Ba3P4 (#43) by r²SCAN+rVV10 → formation energy from the elements -1.19 eV per atom